When an isolated pair of neutral Si and Mo atoms (lowest electronic state found, spin-unrestricted) is calculated with scalar-relativistic MP2 (remark: less sure, as one determinant describes the pair poorly; unlike r2SCAN's), the twice the total spin projection (2S_z) at 1.3 Å is 0.00.
When a β-Ga2O3(001) slab in vacuum (6 cation layers, bulk space group C2/m) (bare slab, lateral cell dimensions optimized, areas based on the original cut, indices in the 12.2 × 3.0 × 5.8 Å basis) is calculated with r2SCAN+rVV10 (remark: not checked against measurements), the CN_eff (cation layer 1 from the surface, two-face average) is 4.1, the CN_eff (cation layer 2 from the surface, two-face average) is 4.9 and the CN_eff (cation layer 3 from the surface, two-face average) is 4.9.
When an As dopant on a F site in rhombohedral AlF3 is calculated with r2SCAN with HSE06 band edges (remark: a further charge may be stable), the maximum stable charge state, q_max is 4 e and the minimum stable charge state is -2 e.
We ran r²SCAN on H_i in a-In-Ga-O (In:Ga = 1:5) (Ga–H–Ga bridge in charge state -1, bonds of 1.65 and 1.72 Å, min. H···O separation 2.43 Å) (remark: a learned potential made the glass; this method's wavenumbers just missed their lab check) and found that its highest harmonic vibrational frequency of H is 1831 cm-1 and its Bader charge on H is -0.49 e.
We ran rev-vdW-DF2 on SiMe3(NEt2) adsorbed on Ru(0001), with a quarter layer of O in hcp hollows (2×2) (non-dissociative adsorption, θ = 0.99 nm⁻²) (remark: not checked against measurements) and found that its adsorbate binding energy Eb (more negative = stronger binding) is -1.07 eV.
When the reaction Rh(EtCp)(cod)(g) + 39/2 H2(g) → Rh(s) + 15 CH4(g) (cod: 1,5-cyclooctadiene) is calculated with rev-vdW-DF2 (remark: this method missed its lab check, putting depositions too far uphill), the E_elec(products) − E_elec(reactants) is -15.00 eV, the reaction free energy ΔG(T = 200 °C, pi = 1 bar for each gas) is -10.27 eV, the reaction free energy ΔG(T = 300 °C, pi = 1 bar for each gas) is -9.85 eV and the reaction free energy ΔG(T = 400 °C, pi = 1 bar for each gas) is -9.37 eV.
When the reaction Hf(NO3)4 → HfN3O10* + O* + NO* (in which further bonds part too) on pristine W(110) (1.13 nm² supercell, gas pressure 10 Pa) is calculated with transition-state theory on r2SCAN+rVV10 (remark: this method missed its lab check on sticking probabilities; a lower, reacted state exists; an upper limit; no saddle was found), the base-10 logarithm of the reactive sticking coefficient, 250 °C is 0.0.
We ran r2SCAN+rVV10 on the reaction Si-O + H2 → Si-H + H-O of one molecule with one Si-O bond in organosilicate glass (SiCOH) with one methyl group to three Si (modelled as Si30C10O55H30) (at one 1.61 Å bond picked as typical, with the attacked Si bonded to 4 O, and the leaving O to 2 Si at an angle of 142° to the bond, in the product) (remark: the glass is a bond-switching model) and found that its partial charge of the attacked silicon from Bader analysis is 3.12 e, its Bader effective charge of the departing O atom is -1.45 e, its Bader charge q of the attacking H from the incoming molecule is -0.65 e and its net Bader charge on the transferring H is 0.63 e.
We ran r²SCAN on a Ga atom (bonded to 4 O; 3.62 Å from the defect) at an O vacancy (charge 0; the missing O was bonded to 1 In and 2 Ga; nearest metals In at 1.7 Å, Ga at 1.8 Å, Ga at 2.5 Å, Ga at 3.3 Å and In at 3.4 Å) in amorphous In-Ga oxide (In:Ga = 2:1) (remark: not checked against measurements; a learned potential made the glass; includes a lasting rearrangement of the glass; with the core hole its sign may differ) and found that its initial-state contribution to the Ga 1s binding energy shift from the average over Ga atoms in the defect-free film is -0.10 eV and its initial-state contribution to the Ga 1s binding energy shift, referenced to the same atom with no defect present is -0.18 eV.
When an In atom (bonded to 4 O; 2.18 Å from the defect) at an O vacancy (charge 0; the missing O was bonded to 1 In, 1 Ga and 1 Zn; nearest metals Ga at 1.4 Å, Zn at 1.8 Å, In at 2.2 Å, Zn at 3.0 Å and In at 3.5 Å) in amorphous InGaZnO4 of low density (5.24 g/cm³) is calculated with r²SCAN (remark: such values missed their lab check, which had only other elements; a learned potential made the glass), the ¹¹⁵In quadrupolar coupling constant C_Q is 281 MHz and the electric field gradient asymmetry parameter is 0.89.
We ran ωB97M-V//PBE0-D3(BJ) on the gas-phase reaction Si(OMe)3(O2CH) → SiH(OMe)3 + CO2 (remark: not checked against measurements) and found that its ΔH‡ (298 K), one step is 229.9 kJ mol⁻¹, its Gibbs free energy of activation at 298 K and 1 bar (one step) is 235 kJ mol⁻¹, its Gibbs free energy of activation at 500 K and 1 bar (one step) is 237 kJ mol⁻¹ and its Gibbs free energy of activation at 700 K and 1 bar (one step) is 239 kJ mol⁻¹.
When a Zn dopant on a Sn site neighboring a Sb dopant on a Sn site in rutile SnO2 (charge -1, atom: O with 1 Sb at 1.94 Å, 1 Sn at 2.04 Å and 1 Zn at 2.18 Å, 1.9 Å from the defect) is calculated with HSE06 ΔSCF on r2SCAN geometries (remark: such values missed their lab check), the O 1s core-level binding energy shift from the defect-free crystal is -0.64 eV.
We ran r2SCAN ΔSCF on HSE06 geometries on the mean line of the regular Si atoms inside the amorphous SiO2 on the channel's lower face in a stack of film of Al2O3 on SiO2-covered Si(001) (remark: one small model of the interface; includes this model's interface dipole) and found that its Si 2p CEBE (zero at EV of Si, scale calibrated to one measured line) is 103.06 eV.
We ran optB88-vdW//rev-vdW-DF2 on Ni(CO)2* → Ni(CO)* + CO* on Ni-terminated δ-Ni2Si(100) (b < a < c) (remark: this method puts whole depositions too far uphill) and found that its ΔEr (each adsorbed species calculated separately) is -0.42 eV.
We ran DD-PBE0 on HSE06 geometries on an Al dopant on a Si site in zircon-type HfSiO4 (charge 0, spin 1/2, about Cs symmetry, nucleus: O with 1 Al at 1.82 Å and 2 Hf at 2.20 to 2.35 Å, with the most spin) (remark: a lower, rearranged state exists) and found that its Fermi contact hyperfine coupling a_iso of ¹⁷O is -49.0 MHz, its oxygen-17 anisotropic hyperfine constant b, defined by A∥ = a + 2b is -127 MHz, its ¹⁷O NQCC is -14.8 MHz and its net spin within the atom's Voronoi cell is 0.860 electrons.
When one Xe atom in hydrogenated amorphous silicon carbide (SiC:H) with 42% H (modelled as Si40C44H60) (at one cell's bottleneck, in a ring of 10 Si and 10 C atoms, centred 1.31 Å from the nearest atom of the undisturbed glass, closest contact Xe to H 2.27 Å) is calculated with r2SCAN+rVV10 (remark: the glass is a bond-switching model), the hop length is 4.8 Å, the largest net atomic displacement in the glass network on barrier crossing is 2.9 Å, the saddle-point energy of that single hop relative to its higher-energy endpoint (lower-precision settings) is 2.14 eV and the diffusion barrier of that individual hop from its more stable site, with coarser settings is 2.77 eV.
We ran HSE06 on a F dopant on an O site neighboring an Al dopant on a Hf site in ordered Hf0.5Zr0.5O2 (Pc) (alloy with ordered site occupancies, energetically preferred defect structure taken separately for each charge) (remark: the supercell may bias an open shell's anisotropy; not checked against measurements) and found that its sensitivity of the defect formation energy to biaxial tensile strain in the (001) plane, charge state -1, electron chemical potential at the VBM is -11 meV/% and its first derivative of the defect formation energy with respect to tensile strain, [100] uniaxial stress, q = -1, Fermi level pinned at the top of the valence band is -5 meV/%.
We ran r²SCAN on Sn segregant at the Al-terminated Cu(111)/α-Al2O3(0001) coincidence interface (most stable site, solute coverage 1 atom per 0.72 nm², 13:4 coincidence cell, 13.9° rotation, Al2O3 strained -4.2% and -4.2%) (remark: an idealized interface, with no sites tried inside the Al2O3) and found that its d_min(Sn-Cu) at the Sn solute is 2.62 Å, its d_min(Sn-O) at the Sn solute is 3.40 Å, its d_min(Sn-Al) at the Sn solute is 3.53 Å, its Sn solute charge from Bader analysis is 0.39 e and its site volume of the Sn solute from Voronoi tessellation is 15.9 Å^3.
We ran CCSD(T)//ωB97X-D3(BJ) on the gas-phase dissociation nPrNH2 → CH3CH2CH2NH + H (parent molecule: propylamine) (remark: not checked against measurements) and found that its energy required to break the bond at T = 0 K is 4.20 eV.
When Si/Ti-terminated Ti5Si3(0001) with one outermost Si atom replaced by N is calculated with RPBE on rescaled rev-vdW-DF2 geometries (remark: the same calculation in rev-vdW-DF2 missed its lab check on pure metals), the substitution energy E_sub with NH3 gas minus 3/2 H2 as the N reservoir and solid Si as the Si reservoir is -0.05 eV and the solute segregation energy (zero at the corresponding site 5.1 Å deep, negative where this site is more stable) is -2.39 eV.
When the aqueous cleavage of the Si-O bond of SiF2-O in the ring SiF2O(SiH2O)3 (a cluster model of SiO2) by HF with H3O⁺ (1 M pre-complexed etchant, +3 explicit H2O, associative route) is calculated with r2SCAN-D4/SMD//B3LYP-D4 (remark: this method missed its lab check; the change with temperature is unreliable), the decadic logarithm of the Eyring–Polanyi rate per bond in s⁻¹ at 80 °C with the pre-formed etchant complex at 1 mol dm⁻³ is 3.4.
When an O atom (bonded to 1 In, 1 Ga and 1 Zn; 3.65 Å from the defect) at an O vacancy holding one H (charge +1; as H on metal; the missing O was bonded to 4 Zn; nearest metals Zn at 1.9 Å, Zn at 2.1 Å, Zn at 2.4 Å, Zn at 2.8 Å and Zn at 2.9 Å) in amorphous 1:1:4 indium-gallium-zinc oxide is calculated with r²SCAN (remark: not checked against measurements; a learned potential made the glass; without the cell's charged background, about 0.2 eV higher per unit of positive charge; with the core hole its sign may differ), the initial-state contribution to the O 1s binding energy shift from the average over O atoms in the defect-free film is -0.12 eV and the initial-state contribution to the O 1s binding energy shift, referenced to the same atom with no defect present is 0.05 eV.
We ran r2SCAN+rVV10 on Ir adatom (single) on Ir(111), top layer Ir_3Mo in composition (remark: the added element's arrangement is assumed) and found that its distance to the closest Ir atom at the transition state for the easiest surface hop is 2.40 Å, its height h at the TS of the most favorable hop, above the top atom of the clean surface is 1.92 Å, its atoms-in-molecules (AIM) charge at the saddle point of the minimum-barrier hop is -0.16 e and its unsigned Hirshfeld spin moment of the adatom in the transition state for the easiest hop is 1.22 Bohr magnetons.
When an oxygen vacancy in a TiN(001)/a-Al2O3/TiN(001) electrode stack (in amorphous Al2O3, 5.3 Å from the outermost electrode layer at interface 2, site with 3 Al nearest neighbours, areal density 8.6×10¹³ cm⁻²) is calculated with r²SCAN (remark: one site in one model; unstable Bader basins), the number of electrons transferred from the defect to the electrode (Bader) is -0.02.
When the aqueous cleavage of the Si-Si bond of SiH-Si across the dimer of a nine-atom cage cut from Si(100) and capped with H (a cluster model of silicon) by water (neat H₂O, direct path not via an adduct, 3 added explicit H₂O) is calculated with ωB97M-V/C-PCM//B3LYP-D4 (remark: this method missed its lab check), the activation free energy at 25 °C (largest rise from the reactants or any earlier minimum) is 106.7 kJ mol⁻¹ and the log10 of the per-bond transition state theory rate in s⁻¹ at 25 °C in pure H2O is -5.9.
When a Si dangling bond (backed by three Si, a centre of the Pb family) near the interface of Si(110)/SiO2 interface (0.7 Å into the Si from interface 2, total charge 0, reaction: Si• + HF → Si-F + H) is calculated with r²SCAN (remark: one path at one site in one model; the released atom ends up bonded, not free; an end point may not be fully relaxed; the path dips below its start; not checked against measurements), the energy change of the reaction (products minus reactants) is -0.36 eV.
We ran r2SCAN+rVV10 with PBEsol's Born charges and ε∞ on anatase TiO2 with 2 Bi for Ti and 1 O vacancy in 16 formula units (lowest arrangement found, stress-free, space group P-1, the ideal anatase cell's axes a ≤ b, single domain at 0 K and fixed strain) (remark: this method missed its lab check; the anatase cell is partly reconstructed) and found that its average static permittivity ⟨εs⟩ is 37.9, its static dielectric constant ε0 in the a direction is 35.9, its static εr along b is 45.8 and its static k value in the c direction is 32.0.
When a Mg dopant on a Sc site in cubic Sc2O3 (Ia-3) (substitutional on Wyckoff site 24d with 6 oxygen atoms around it at a mean 2.12 Å, each species in equilibrium with its pure element) is calculated with r2SCAN with HSE06 band edges (remark: not checked against measurements), the midgap formation energy is 3.22 eV and the favored charge state for the Fermi level at the gap center is -1 e.
We ran PBEsol ΔSCF on r2SCAN geometries on an O atom (bonded to 2 Hf at 1.93 to 2.15 Å and 1 Ta at 2.11 Å; 2.0 Å into the monoclinic HfO2(001) from the electrode's outer plane) in a stack of (001)-oriented monoclinic HfO2 between (001)-oriented TaN electrodes (remark: atoms' shifts narrowly missed their lab check; one small model of the interface; the stack has a lower, rebuilt form; the oxide's binding energies are probably too high) and found that its EB(O 1s) relative to EF, calibrated to one measured peak is 531.42 eV.
We ran dielectric-dependent range-separated hybrid r2SCAN on Mo-site In in free-standing 2H-MoS2 single layer (remark: such values missed their lab check) and found that its (-1/-2) defect level above the top of the valence band is 2.58 eV, its (-1/-2) defect level below the bottom of the conduction band is 0.17 eV and its vacuum-aligned ε(-1/-2) is -4.08 eV.
We ran HSE06 on B2 CuBe (remark: not checked against measurements) and found that its ρ₀ × λ, isotropic constant electron mean free path is 6.34 ×10⁻¹⁶ Ω m².
When an In atom (bonded to 5 O; 2.45 Å from the defect) at interstitial H (charge -1; as a hydroxyl; nearest metals In at 2.4 Å, In at 2.5 Å, In at 2.6 Å, Ga at 2.9 Å and In at 2.9 Å) in amorphous indium gallium oxide with an atomic In:Ga ratio of 3:1 is calculated with LAK on r2SCAN geometries (remark: such values missed their lab check, which had only other elements; a learned potential made the glass; it may ionize in a larger cell; metals trap two of the electrons, and in HSE06 such forms are almost never as stable as charge +1), the ¹¹⁵In quadrupolar coupling constant C_Q is -221 MHz.